DFT results

At the r2SCAN+rVV10 level, Cd$_2$Sr$_2$SbAsF$_2$ (Pmma, no. 51) shows an E$_{form}$ of -2.02 eV/atom.

At the r2SCAN+rVV10 level, a CaS(100) [Fm$\bar{3}$m]/BaTiO$_3$(100) [P4mm] junction shows an interfacial work of separation of 1.78 J/m^2, a d$_{min}$ (film–substrate) of 2.43 Å and an interfacial dipole of -0.266 eV.

According to r2SCAN+rVV10 with HSE06 band edges, BaO$_2$(110) [I4/mmm] grown on CdS(10$\bar{1}$0) [P6$_3$mc] has an E$_v$(film) - E$_v$(substrate) of 0.286 eV and an E$_c$(film) - E$_c$(substrate) of 1.95 eV.

According to r²SCAN, Mg$_2$LaSi$_2$ (P4/mmm, no. 123) (partner: Mg(0001)) has an adhesion work on the Mg(0001) surface (r2SCAN meta-GGA) of 1.31 J/m^2 and a wetting ratio W$_{ad}$/2γ with Mg(0001) (r²SCAN) of 1.08.

At the r2SCAN+rVV10 level, the anti-CdI2-structured Ta$_2$C(01$\bar{1}$1)/Ta(110) interface shows an interfacial work of separation of 4.52 J/m^2, a work of adhesion W$_{ad}$ (at most 2γ_metal) of 4.52 J/m^2, an angle of contact of 54.6 ° and an equilibrium interface separation d$_{eq}$ of 2.13 Å.

According to r2SCAN+rVV10, the single-layer antimonene/IrO$_2$(110) interface (remark: the sheet didn't stay whole) has a W$_{ad}$ (unrelaxed) of 2.45 J/m^2, an interfacial separation d$_{int}$ of 1.49 Å, a WF of the contact of 5.98 eV and an E$_{vac}$(with sheet) − E$_{vac}$(without sheet) of -1.75 eV.

According to r2SCAN+rVV10 with HSE06 band edges, ZrO$_2$(101) [P4$_2$/nmc] grown on V$_2$O$_5$(001) [P2$_1$/m] has an E$_v$(film) - E$_v$(substrate) of 1.47 eV and an E$_c$(film) - E$_c$(substrate) of 4.33 eV.

At the r2SCAN+rVV10 level, a SiO$_2$(001) [P4$_1$2$_1$2]/Bi$_{12}$SiO$_{20}$(100) [I23] junction, fit 2 shows an interfacial work of separation of 0.813 J/m^2, a d$_{min}$ (film–substrate) of 1.61 Å and an interfacial dipole of 0.654 eV.

According to r2SCAN with HSE06 band edges, Sr/ZnS(110) (remark: this method failed a lab check: a barrier's change between two contacts on one III–V crystal; this method failed a lab check: a barrier's change between two nitrides or other such compounds on Si or Ge) has a φ$_{Bn}$ of 0.694 eV and a φ$_{Bp}$ of 2.66 eV.

According to r²SCAN, In/GaP(110) has an interfacial energy γ of 0.409 J/m^2.

According to r²SCAN, Ti5Ru6Bi2 (I4/mmm) has an average volume per atom of 16.9 Å3/atom.

According to r2SCAN+rVV10 with HSE06 band edges, F-43m CdS(110) on I4/mcm SrS2(112) has an E$_v$(film) - E$_v$(substrate) of -0.891 eV and an E$_c$(film) - E$_c$(substrate) of -1.16 eV.

Measurements on Ru on GaN find a Schottky barrier for electrons of 1.04 eV (n-type, Pt/Ru bilayer contact, C-V). According to r2SCAN+rVV10 with HSE06 band edges, P63/mmc Ru(0001) on P63mc GaN(10-10) (remark: this method failed a lab check: a barrier's change between two metals on one substrate) has a φ$_{Bn}$ of 1.39 eV and a φ$_{Bp}$ of 1.81 eV.

According to r2SCAN+rVV10, a Fm-3m rubidium bromide (100)/P4/mmm potassium tetrachloroplatinate (201) stack, coincidence cell 2 has an interfacial work of separation of 0.185 J/m^2, a d$_{min}$ (film–substrate) of 3.14 Å and an interfacial dipole of 0.123 eV.

According to r²SCAN, ZrInTe (P4/nmm, no. 129) has a B$_0$ of 85 GPa.

At the r2SCAN+rVV10 level, a BeS(110) [F$\bar{4}$3m]/AlInP$_2$(100) [P$\bar{4}$m2] [zincblende (110)] junction shows an interfacial work of separation of 0.334 J/m^2, a d$_{min}$ (film–substrate) of 2.16 Å and an interfacial dipole of -0.390 eV.

At the r2SCAN+rVV10 level, ReW$_3$Zr$_2$ (R$\bar{3}$m, no. 166) (partner: Zn(0001), face: (1 0 1)) shows a W$_{ad}$ on Zn(0001) (r²SCAN+rVV10) of 3.83 J/m^2 and a r2SCAN+rVV10 wetting ratio with Zn(0001) of 3.22.

According to r2SCAN+rVV10 with HSE06 band edges, P42/mnm GeO2(110) on P42/mnm TiO2(110), fit 2 has an E$_v$(film) - E$_v$(substrate) of -0.0885 eV and an E$_c$(film) - E$_c$(substrate) of 0.287 eV.

According to r2SCAN+rVV10 with HSE06 band edges, CaF$_2$(110) [Fm$\bar{3}$m] grown on SiO$_2$(10$\bar{1}$0) [P3$_2$21] has an E$_v$(film) - E$_v$(substrate) of -1.92 eV and an E$_c$(film) - E$_c$(substrate) of -0.295 eV.

At the GGA-PBEsol level, the (110) surface of LaErIr2 (P4/mmm) shows a work function φ of 3.15 eV.

According to r2SCAN+rVV10 with HSE06 band edges, Pnma PrScO3(100) on Pnma YScO3(001) (remark: 4f levels left out) has an E$_v$(film) - E$_v$(substrate) of -0.322 eV and an E$_c$(film) - E$_c$(substrate) of -0.559 eV.

At the r2SCAN+rVV10 with HSE06 band edges level, a Ta$_2$GaC(0001) [P6$_3$/mmc]/InGaP$_2$(112) [P$\bar{4}$m2] [zincblende (110)] Schottky contact (remark: this method failed a lab check: a barrier's change between two metals on one substrate) shows a φ$_{Bn}$ of 0.576 eV and a φ$_{Bp}$ of 1.20 eV.

According to r2SCAN+rVV10 with HSE06 band edges, a ZrRu(100) [Pm$\bar{3}$m]/SnO(001) [P4/nmm] Schottky contact (remark: this method failed a lab check: a barrier's change between two metals on one substrate) has a φ$_{Bn}$ of 0.0955 eV and a φ$_{Bp}$ of 0.147 eV.

At the r2SCAN with hybrid band edges level, the a-P$_{0.5}$Zr$_{0.5}$O$_{1.37}$N$_{0.59}$/4H-SiC interface (remark: a learned potential made the glass) shows a valence-band offset ΔE$_v$ (barrier for holes from the semiconductor into the insulator) of 1.22 eV.